Calculated properties

Si adatom on a freestanding InSe monolayer
functional: HSE
remark: the same atoms are lower as another defect; such sites, shapes and spins missed their lab check
distance from Si to the nearest Se atom, charge state q = -1: 2.27 angstrom
Bader net charge on silicon in charge state -1: 0.42 e